DFT results

Within DFT-r2SCAN, Cl substituting for Cu at the metastable form of the coincidence interface of Al-terminated θ-CuAl2(001) with Ta-terminated WC-type TaN(0001) (one solute atom per 1.08 nm², matched at 3:15 surface cells, rotated by 15°, TaN strained by 0.1% and -3.7%) (remark: this method missed its lab check; an idealized interface, with no sites tried inside the TaN; the clean interface may be only metastable; may depend strongly on the coverage; the fracture surfaces are metastable; the host has moments that may be an artifact; the conductor would break within itself first) is found to have a Δ(2γ_int) per solute atom in the Rice-Wang model, solute on the CuAl₂ fracture surface (negative = embrittling) of -3.46 eV and a ΔW_sep (solute on the CuAl₂ fracture surface) of -0.51 J/m².
Within rev-vdW-DF2, As-for-Si substitution at the commensurate interface of tetragonal MoSi₂(110) with two-layer graphene (0.71 nm² per solute atom, 4:13 coincidence of surface unit cells, 13.9° in-plane rotation, strain in graphene of 2.1% and 1.8%) (remark: the same calculation in r2SCAN missed its lab check; an idealized interface, with no sites tried inside the graphene) is found to have a Δ(2γ_int) per solute atom in the Rice-Wang model, solute on the MoSi₂ fracture surface (negative = embrittling) of -0.01 eV.
Within RPBE, Hf at the bcc-Mo Σ17 (530)[001] symmetric tilt grain boundary (one impurity atom per 0.87 nm²) (remark: only its sign in r2SCAN was checked against measurements) is found to have a ΔW_sep per solute atom (Rice-Wang), solute at the most stable site of either fracture surface, negative for embrittlement of -0.29 eV.
Within DFT-r2SCAN, F at the coincidence interface of Cu(111) with C-terminated 3C-SiC(-1-1-1) (one solute atom per 0.72 nm², matched at 13:9 surface cells, rotated by 13.9°, SiC strained by -1.4% and -1.4%) (remark: this method missed its lab check; an idealized interface, with no sites tried inside the SiC) is found to have an effect of solute on work of separation, per solute atom, Rice-Wang (positive = cohesion-enhancing, negative = embrittling), Cu-side fracture surface carrying the solute of -1.84 eV and a change in work of separation per unit area (solute on the Cu fracture surface) of -0.41 J/m².
Ti substituting for Mo at the coincidence interface of tetragonal MoSi2(110) with Ti-terminated TiN(111) (areal solute density 1/0.71 nm⁻², commensurate 4:9 surface cells, θ = 0.1°, ε(TiN) = 0.9%, 0.6%) was studied in DFT-r2SCAN (remark: this method missed its lab check; an idealized interface, with no sites tried inside the TiN; may not be fully relaxed; the conductor would break within itself first), where its Δ(2γ_int) per solute atom in the Rice-Wang model, solute on the MoSi₂ fracture surface (negative = embrittling) equals -0.69 eV and its ΔW_sep (solute on the MoSi₂ fracture surface) equals -0.16 J/m².
Within RPBE, Si-site Mn at the Σ11 symmetric tilt grain boundary with (113) boundary plane and [11̄0] tilt axis in fluorite NiSi₂ (one impurity atom per 0.72 nm²) (remark: not checked against measurements; the cut leaves faces that lie above the crystal's plain ones) is found to have a ΔW_sep per solute atom (Rice-Wang), solute at the most stable site of either fracture surface, negative for embrittlement of 0.83 eV.
Within DFT-r2SCAN, Pd at the Σ3 (112)[1-10] symmetric tilt grain boundary in fcc Rh (one solute atom per 0.71 nm²) (remark: only its sign was checked against measurements) is found to have a ΔW_sep per solute atom (Rice-Wang), solute at the most stable site of either fracture surface, negative for embrittlement of -0.50 eV and a change in the Griffith work of interfacial separation due to the solute (most stable site on either fracture surface) of -0.11 J/m².
bcc W symmetric tilt Σ9 (114)/[11̄0] GB with Ru solute (one impurity atom per 0.85 nm²) was studied in DFT-PBEsol (remark: only its sign in r2SCAN was checked against measurements), where its ΔW_sep per solute atom (Rice-Wang), solute at the most stable site of either fracture surface, negative for embrittlement equals -0.17 eV.
Within DFT-PBEsol, Ti substituting for Ru at the coincidence interface of RuAl(110) with N-terminated TiN(111) (areal solute density 1/1.64 nm⁻², commensurate 13:21 surface cells, θ = 11.3°, ε(TiN) = 1.7%, -1.2%) (remark: the same calculation in r2SCAN missed its lab check; an idealized interface, with no sites tried inside the TiN) is found to have a Δ(2γ_int) per solute atom in the Rice-Wang model, solute on the TiN fracture surface (negative = embrittling) of -1.41 eV.
Cu in place of Si at the CSL interface of tetragonal MoSi₂(110) with body-centered cubic Ta(110) (1 solute per 1.06 nm², 3:7 surface unit cell match, twist angle 24.7°, Ta strain 1.4% and -3.1%) was studied in RPBE (remark: the same calculation in r2SCAN missed its lab check; an idealized interface, with no sites tried inside the Ta; the conductor would break within itself first), where its effect of solute on work of separation, per solute atom, Rice-Wang (positive = cohesion-enhancing, negative = embrittling), Ta-side fracture surface carrying the solute equals -0.25 eV.
Within RPBE, Cl solute at the coincidence interface between Ru(0001) and Ti(0001) (1 solute per 1.01 nm², 16:13 surface unit cell match, twist angle 13.9°, Ti strain 2.2% and 2.2%) (remark: the same calculation in r2SCAN missed its lab check; an idealized interface, with no sites tried inside the Ti; a lower structure may exist; a lower, rearranged form isn't counted; the conductor would break within itself first) is found to have an effect of solute on work of separation, per solute atom, Rice-Wang (positive = cohesion-enhancing, negative = embrittling), Ru-side fracture surface carrying the solute of -4.39 eV.
Nb-doped Σ3 (112)[11̄0] symmetric tilt grain boundary of fcc Ir (one impurity atom per 0.72 nm²) was studied in DFT-PBEsol (remark: only its sign in r2SCAN was checked against measurements), where its ΔW_sep per solute atom (Rice-Wang), solute at the most stable site of either fracture surface, negative for embrittlement equals -0.34 eV.
Cu substituting for Si at the coincidence interface of tetragonal WSi2(110) with Si-terminated 3C-SiC(111) (one solute atom per 0.71 nm², matched at 4:9 surface cells, rotated by 0.2°, SiC strained by -1.7% and -2.5%) was studied in DFT-r2SCAN (remark: this method missed its lab check; an idealized interface, with no sites tried inside the SiC), where its Δ(2γ_int) per solute atom in the Rice-Wang model, solute on the WSi₂ fracture surface (negative = embrittling) equals -0.57 eV and its ΔW_sep (solute on the WSi₂ fracture surface) equals -0.13 J/m².
As substituting for Si at the (111) twin boundary in MnP-type NiSi (one solute atom per 1.14 nm²) was studied in DFT-PBEsol (remark: not checked against measurements; the cut leaves faces that lie above the crystal's plain ones), where its solute-induced change in the work of separation per solute atom in the Rice-Wang model, solute staying where cleavage leaves it (negative = embrittling) equals -0.58 eV.
In in place of Al at the Σ = 5 (310) symmetric tilt grain boundary (tilt axis [001]) in θ-CuAl₂ (one impurity atom per 0.91 nm²) was studied in DFT-r2SCAN (remark: not checked against measurements), where its solute-induced change in the work of separation per solute atom in the Rice-Wang model, solute staying where cleavage leaves it (negative = embrittling) equals -0.47 eV, its change in ideal work of separation per area, solute remaining where cleavage leaves it equals -0.08 J/m² and its segregation energy at the free surface without solute redistribution after cleavage, zero at a substitutional site in bulk CuAl₂ (negative = segregates) equals -0.82 eV.
Within RPBE, Al-segregated Ru(0001)/3C-SiC(111) coincidence interface, Si-terminated (areal solute density 1/0.76 nm⁻², commensurate 4:3 surface cells, θ = 30°, ε(SiC) = 1.4%, 1.4%) (remark: the same calculation in r2SCAN missed its lab check; an idealized interface, with no sites tried inside the SiC; a lower, rearranged form on a fracture surface isn't counted; includes a transfer of charge that parted faces wouldn't have) is found to have a Δ(2γ_int) per solute atom in the Rice-Wang model, solute on the SiC fracture surface (negative = embrittling) of -0.18 eV.
Within DFT-r2SCAN, C in an interstitial site at the commensurate Al₃Sc(111)/TaN(0001) interface, TaN in the WC-type structure with N termination (areal solute density 1/0.87 nm⁻², commensurate 1:4 surface cells, θ = 0°, ε(TaN) = -1.6%, -1.6%) (remark: this method missed its lab check; an idealized interface, with no sites tried inside the TaN; the conductor would break within itself first; the fracture surfaces are metastable) is found to have a Δ(2γ_int) per solute atom in the Rice-Wang model, solute on the TaN fracture surface (negative = embrittling) of 0.03 eV and a ΔW_sep (solute on the TaN fracture surface) of 0.01 J/m².
Within DFT-r2SCAN, Sb at the Mo/β-Si₃N₄ coincidence phase boundary, (110) plane of Mo against (0001) plane of β-Si₃N₄ (areal solute density 1/1.05 nm⁻², commensurate 15:2 surface cells, θ = 19.5°, ε(Si₃N₄) = 3.6%, 1.5%) (remark: this method missed its lab check; an idealized interface, with no sites tried inside the Si3N4; the fracture surfaces are metastable; the parted face has a broken bond, near which the guest sits; includes a transfer of charge that parted faces wouldn't have) is found to have a Δ(2γ_int) per solute atom in the Rice-Wang model, solute on the Si₃N₄ fracture surface (negative = embrittling) of -1.33 eV and a ΔW_sep (solute on the Si₃N₄ fracture surface) of -0.20 J/m².
S substituting for Mo at the coincidence interface of tetragonal MoSi2(110) with β-Si3N4(0001) (one solute atom per 0.53 nm², matched at 3:1 surface cells, rotated by 29.9°, Si3N4 strained by 3.1% and 2.8%) was studied in DFT-r2SCAN (remark: this method missed its lab check; an idealized interface, with no sites tried inside the Si3N4; the fracture surfaces are metastable; includes a transfer of charge that parted faces wouldn't have), where its Δ(2γ_int) per solute atom in the Rice-Wang model, solute on the Si₃N₄ fracture surface (negative = embrittling) equals 0.53 eV and its ΔW_sep (solute on the Si₃N₄ fracture surface) equals 0.16 J/m².
interstitial C at the Σ11 (113)[11̄0] symmetric tilt grain boundary in fluorite CoSi₂ (one impurity atom per 0.94 nm²) was studied in DFT-PBEsol (remark: not checked against measurements; it's nearly two separate defects in one place; on the faces it's nearly two separate defects; the fracture surfaces are metastable), where its ΔW_sep per solute atom (Rice-Wang), solute at the most stable site of either fracture surface, negative for embrittlement equals -1.41 eV.
Mo-for-Si substitution at the (131) twin interface in TiSi₂ with the C54 structure (1 solute atom per 0.73 nm², axes chosen with a < b < c) was studied in DFT-r2SCAN (remark: not checked against measurements), where its solute-induced change in the work of separation per solute atom in the Rice-Wang model, solute staying where cleavage leaves it (negative = embrittling) equals 0.25 eV, its change in ideal work of separation per area, solute remaining where cleavage leaves it equals 0.05 J/m² and its segregation energy at the free surface without solute redistribution after cleavage, zero at a substitutional site in bulk TiSi₂ (negative = segregates) equals -0.83 eV.
Cl substituting for N at the Σ5 (210)[001] symmetric tilt boundary in rocksalt TiN (one impurity atom per 0.80 nm²) was studied in DFT-PBEsol (remark: not checked against measurements), where its solute-induced change in the work of separation per solute atom in the Rice-Wang model, solute staying where cleavage leaves it (negative = embrittling) equals -1.12 eV.
Within RPBE, interstitial O at the coincidence interface of C54 TiSi2(001) with bcc Ta(110) (interfacial solute concentration 1 atom per 1.18 nm², surface meshes matched 6:15, azimuthal rotation 10.7°, epitaxial strains in Ta of 1.6% and 0.2%, Miller indices for a < b < c) (remark: the same calculation in r2SCAN missed its lab check; an idealized interface, with no sites tried inside the Ta; the conductor would break within itself first) is found to have an effect of solute on work of separation, per solute atom, Rice-Wang (positive = cohesion-enhancing, negative = embrittling), Ta-side fracture surface carrying the solute of -1.46 eV.
Within r2SCAN+rVV10, Cl substituting for Si at the coincidence interface of B20 CoSi(001) with two sheets of graphene (0.77 nm² per solute atom, 4:15 coincidence of surface unit cells, 15° in-plane rotation, strain in graphene of 0.8% and -3%) (remark: the same calculation in r2SCAN missed its lab check; an idealized interface, with no sites tried inside the graphene; r2SCAN probably overstates its magnetism; may not be fully relaxed; the host has moments that may be an artifact; the interface was relaxed in a higher electronic state) is found to have a change in work of separation per solute atom (Rice-Wang model, solute left on the graphene surface, negative for embrittlement) of 2.59 eV and a work-of-separation change per unit area (solute on the graphene free surface after fracture) of 0.54 J/m².